First-principles data

Al2 As5 B1 Ga1 In1 (Cm), (001) plane strained biaxially by +1% by r²SCAN -> energy difference ΔE with respect to the unstrained lattice 1.834 meV per atom, mean in-plane stress (negative in compression) 1.328 GPa
As1 Sc2 Te1 (P6_3/mmc), (0001) plane strained biaxially by -1% by PET-OMat-S (machine-learned potential) -> energy difference ΔE with respect to the unstrained lattice 1.666 meV per atom, mean in-plane stress (negative in compression) -1.134 GPa
Y2ScInN4 (P4/mmm), -1.5% biaxial strain in the (001) plane, other dimensions held by PET-MAD-S 1.6 (machine-learned potential) -> energy difference ΔE with respect to the unstrained lattice 8.291 meV per atom, mean in-plane stress (negative in compression) -6.866 GPa
rocksalt strontium selenide (Fm-3m), (001) plane strained biaxially by -1.2% by AM05 -> energy difference ΔE with respect to the unstrained lattice 2.967 meV per atom, mean in-plane stress (negative in compression) -1.445 GPa
C4 Hf1 Mo1 Si2 (P3m1), (0001) plane strained biaxially by +2% by HSE03 -> energy difference ΔE with respect to the unstrained lattice 12.31 meV per atom, mean in-plane stress (negative in compression) 7.765 GPa
Al1 N2 Sc1 (P4/mmm), (001) plane strained biaxially by -2.4% by SCAN -> energy difference ΔE with respect to the unstrained lattice 18.00 meV per atom, mean in-plane stress (negative in compression) -13.24 GPa
Cd4 Mg1 S2 Se3 (R3m), uniaxial strain ε = -3% along [0001] by GGA-PBEsol -> energy difference ΔE with respect to the unstrained lattice 4.567 meV per atom, uniaxial stress (+ tensile, − compressive) -1.805 GPa
NaCl-type magnesium telluride, (111) plane strained biaxially by +3% by LAK -> energy difference ΔE with respect to the unstrained lattice 15.37 meV per atom, mean in-plane stress (negative in compression) 2.862 GPa
Al2 Se1 Te3 Zn1 (P1), uniaxial strain ε = -1.5% along [001] by vdW-DF-C09 -> energy difference ΔE with respect to the unstrained lattice 1.073 meV per atom, uniaxial stress (+ tensile, − compressive) -0.835 GPa
C40 CrSi2 (P6222), -2% biaxial strain in the (0001) plane by GGA-PBEsol -> energy difference ΔE with respect to the unstrained lattice 14.14 meV per atom, mean in-plane stress (negative in compression) -10.10 GPa
In3Se2S2 (C2/m), -4.5% biaxial strain in the (001) plane by PET-OMat-S (machine-learned potential) -> energy difference ΔE with respect to the unstrained lattice 29.07 meV per atom, mean in-plane stress (negative in compression) -4.454 GPa
alpha-NaFeO2-type SrHfN2, (0001) plane strained biaxially by -2% by r²SCAN -> energy difference ΔE with respect to the unstrained lattice 15.24 meV per atom, mean in-plane stress (negative in compression) -8.665 GPa
wurtzite magnesium selenide (P6_3mc), (10-10) plane strained biaxially by -2.4% by PET-MAD-S 1.6 (machine-learned potential) -> energy difference ΔE with respect to the unstrained lattice 6.505 meV per atom, mean in-plane stress (negative in compression) -1.629 GPa
Al2 P1 Sb1 (P3m1), uniaxial strain ε = +3% along [11-20] by r²SCAN -> energy difference ΔE with respect to the unstrained lattice 6.938 meV per atom, uniaxial stress (+ tensile, − compressive) 2.950 GPa
zincblende beryllium sulfide (F-43m), (001) plane strained biaxially by +3% by GGA-PBEsol -> energy difference ΔE with respect to the unstrained lattice 12.26 meV per atom, mean in-plane stress (negative in compression) 4.649 GPa
wurtzite aluminum phosphide (P6_3mc), +1.6% biaxial strain in (0001), no Poisson relaxation by r²SCAN -> energy difference ΔE with respect to the unstrained lattice 7.180 meV per atom, mean in-plane stress (negative in compression) 3.405 GPa